First-principles data

With scalar-relativistic MP2, we obtain for an isolated pair of neutral Rb and Nb atoms (lowest electronic state found, head-on collision, by centre-of-mass energy) (remark: not checked against measurements) a r_min at 10 eV of 1.740 Å, a r_min at 30 eV of 1.470 Å, a r_min at 100 eV of 1.169 Å, a r_min at 300 eV of 0.905 Å, a r_min at 1000 eV of 0.642 Å and a r_min at 3000 eV of 0.4615 Å.
With r2SCAN+rVV10, we obtain for w-AlN:Sc with Sc at 27.1% of cation sites ((0001) thin film, in-plane biaxial strain -1%, one Al35Sc13N48 quasirandom supercell, homogeneous ferroelectric switching along the path through the planar h-BN-like configuration) (remark: this method missed its lab check; real films switch at far lower fields) a homogeneous-switching coercive field from the path's steepest slope, forward of 30.8 MV/cm and an Ec,int from the path's maximum slope, backward direction of 30.4 MV/cm.
With RPBE//r2SCAN+rVV10, we obtain for AlN(10-10), with one OH on each top Al and one H on each top N, after adsorbing 2.2 HCl per nm² (surface unit cell of 0.93 nm²) (remark: a rebuilt layer, which a real surface needn't reach; the starting surface has a lower form) a vacuum level offset between the modified and unmodified surfaces (modified minus unmodified), referenced to the bulk-like region of the slab of 1.53 eV.
Calculations on the reaction Ru(dmpd)2(g) + 28 O3(g) → Ru(s) + 14 CO2(g) + 11 H2(g) + 28 O2(g) (dmpd: 2,4-dimethylpentadienyl) with CCSD(T) with measured sublimation enthalpies yield a reaction enthalpy ΔH at T = 298 K of -100.25 eV.
With r²SCAN, we obtain for R3m InGaZnO4 with Be substituted for 6.25% of the Zn atoms (7.7×10²⁰ cm⁻³) (charge-neutral periodic doped supercell, Ga and Zn in different crystal layers, at the pristine r2SCAN lattice parameters) (remark: not checked against measurements) a mean stress-free linear lattice strain of -0.266 %, a stress-free strain along c of -0.466 %, a lattice strain ε⊥c for an unconstrained cell of -0.166 %, a relative change in lattice parameter per unit dopant concentration of -3.47 Å^3 and a calculated lattice-strain component of ΔEg upon doping of 0.036 eV.
With PBEsol ΔSCF on r2SCAN+rVV10 geometries, we obtain for a surface Co atom (bonded to H and 9 Co; level with the adsorbate-free surface's top heavy atom; one of 2 alike) beside reacted B2H6 (split into B2H5 (on Co) and H (on Co)) on bare Co(0001) (coverage 1.19 per nm²) (remark: its lab check passed, but had no case like this; other products may be lower; about the mean of a spin-split line) a Co 2p3/2 BE shift from the substrate signal of -0.15 eV.
With r²SCAN, we obtain for the 180° DW on (11-20) in wurtzite-type ZnS (a-plane (armchair) inversion domain boundary, +4% basal-plane biaxial strain) (remark: not checked against measurements) a domain wall formation energy per unit area of 126.1 mJ/m², a domain-wall motion barrier per unit wall area of 106.2 mJ/m² and a polarization change from one side of the DW to the other of 116.1 μC cm⁻².
Calculations on a reconstructed, F-bearing fluorinated wurtzite ZnO(10-10) surface with 1.5 HF/nm² adsorbed (surface unit cell of 1.34 nm²) with r2SCAN+rVV10 (remark: a rebuilt layer, which a real surface needn't reach) yield a mean Bader charge of added F bonded to 2 Zn of -0.74 e and a d(F-Zn), mean for added F bonded to 2 Zn of 1.918 Å.
With r2SCAN + Landauer transport, we obtain for H at the (310)[001] Σ5 STGB of bcc Mo (solute in interstitial positions, 3.19 per nm² of boundary area) (remark: this method missed its lab check on pure metals' clean boundaries) a solute-induced increase in specific grain boundary resistance of 0.058 fΩ m², an areal resistance of 0.724 fΩ m², a mean electron reflection probability of 47.1 % and an areal Landauer conductance of 0.6496 ×10¹⁵ S/m².
Calculations on a surface Si atom (bonded to 3 Co and 2 Si, and to C of the adsorbate; 1.4 Å below the adsorbate-free surface's top heavy atom) beside reacted CF (split into C (on Si) and F (on Si)) on bare CoSi2(111) slab whose topmost trilayer is Si–Co–Si (areal coverage of 0.91 per square nanometer) with RPBE ΔSCF on r2SCAN+rVV10 geometries (remark: its lab check passed, but had no case like this; other products may be lower) yield a BE(Si 2p3/2) relative to the Fermi edge with single-line experimental calibration of 99.71 eV and a Si 2p3/2 BE shift from the substrate signal of 0.21 eV.
With r²SCAN, we obtain for Ge at the Σ9 (221)[1-10] symmetric tilt grain boundary in fcc Cu (most stable site, one solute atom per 0.77 nm²) a distance from the Ge solute to the nearest Cu atom of 2.38 Å, a Bader charge of solute Ge of -0.06 e and a Voronoi volume of the Ge solute of 12.0 Å^3.
With DD-RSH-CAM, we obtain for Rh_W in 2H-WSe2 a highest thermodynamically stable charge state of 1 e.
With RPBE//rev-vdW-DF2, we obtain for TiBr3 (space group R-3) (remark: not checked against measurements; has imaginary modes; open d shells are described poorly without a U) a formation energy (from solid Ti and Br₂ gas) of -1.2 eV/atom.
Calculations on the reaction SiH2CH3* → SiH(CH3)* + H* (decomposition of an adsorbed fragment; the group's H moves to a surface Ge atom that is three or more bonds from its site, and its Si atom bonds to a surface Ge atom that is two bonds from its site) at the two atoms of one dimer (Ge-SiH2CH3 and Ge-H) on otherwise unpassivated Si(001)-(2×1) with Ge in the topmost layer (surface cell area 2.36 nm²) with r2SCAN+rVV10 (remark: the saddle may be that of another motion) yield a transition-state interatomic distance of the H–Ge bond made in the reaction of 1.56 Å, a transition-state interatomic distance of the Si–Ge bond made in the reaction of 4.11 Å, a transition-state interatomic distance of the Si–H bond broken in the reaction of 3.21 Å and a lower bound on the magnitude of the imaginary frequency at the transition state of 56 cm⁻¹.
Calculations on O-vacancy defect near the interface of an amorphous HfO2 film on amorphous InGaZnO4 (5.7 Å into the amorphous HfO2 from interface 1, total charge +2, reaction: H in the O vacancy + H on a nearby anion → the vacancy + H2) with r²SCAN (remark: one path at one site in one model; the reactants have a lower arrangement; not checked against measurements) yield an activation barrier in the forward direction of 0.41 eV.
Calculations on adsorbed C2H5 on Rh(111) with rev-vdW-DF2 (remark: this method missed its lab check) yield an E_form using CH4 gas and H2 gas as references of 0.95 eV.
With r2SCAN on r2SCAN+rVV10 geometries, we obtain for a C atom (bonded to 2 H, C and Te; one of 2 alike) of gaseous diethyltellurium (TeEt2) (isolated molecular species) a ground-state q_Bader(C) of -0.22 e and a Bader charge on core-ionised C, counting the hole's positive charge of -1.13 e.
With PBEsol ΔSCF on r2SCAN geometries, we obtain for a vacancy of O in MgO (space group Fm-3m) (charge 0, atom: O with 6 Mg at 2.10 to 2.11 Å, 3.0 Å from the defect) (remark: such values missed their lab check) an O 1s BE shift vs. pristine crystal of -0.10 eV.
With CCSD(T)//ωB97X-D3(BJ), we obtain for the gas-phase dissociative ionization e⁻ + In(O)Me → InMe⁺ + O + 2 e⁻ (remark: not checked against measurements) a thermodynamic threshold energy at 0 K of 10.87 eV.
With rev-vdW-DF2//r2SCAN+rVV10, we obtain for the removal of one surface atom as Pt(g) on initially bare Pt(111), after adsorbing 5.0 O per nm² (0.80 nm² cell) (remark: not checked against measurements; an upper bound) a removal energy at the easiest site found, with any ligands taken from the surface of 6.32 eV.
With PBE0-D3(BJ) on r2SCAN+rVV10 geometries, we obtain for the reaction P=O + H2O → P(OH)-OH of one molecule with one P=O bond in Si28B6P4O75 model of BPSG with three B and two P for every 14 Si (one site chosen for a low-lying TS, bond length 1.46 Å, attacked P neighbors: 4 O, double-bond O neighbors: 1 P) (remark: the same calculation in r2SCAN+rVV10 missed its lab check on reaction energies; the glass is a bond-switching model; other bonds change too) an energy of the product minus that of the free molecule plus the empty glass of -0.04 eV.
Calculations on C_i in corundum (Al2O3) (N↑ − N↓ equivalent to 0 μB at q = +2 and 1 μB at q = +1, higher-lying local minimum at q = +2) with r²SCAN (remark: the same atoms are lower as another defect; one charge is never the lowest (negative U); this method missed its lab check) yield a (2+/+) defect level above the top of the valence band of 3.13 eV and a (2+/+) defect level below the bottom of the conduction band of 4.02 eV.
With RPBE, we obtain for Zr_i in Al3Zr (space group No. 139) (ZrAl3 prototype, tI16) (remark: the same calculation in r2SCAN missed its lab check on diffusion in compounds; its lowest form is Zr on Al's site plus Al interstitial; a lower path may exist) a c-axis migration barrier of 4.08 eV, an activation energy for diffusion along c (formation + migration), stoichiometric crystal at 300 °C of 7.53 eV and a saddle-point energy relative to the unreconstructed defect, along c of 3.95 eV.
With PBE0-D3(BJ), we obtain for gaseous SbMe2(SH) a Sb-C bond length (central atom to ligand) of 2.152 Å, a Sb-S bond length (central atom to ligand) of 2.434 Å, an intrinsic atomic orbital charge on the central Sb of 0.74 e and a central-atom Sb charge from Bader charge analysis of 1.12 e.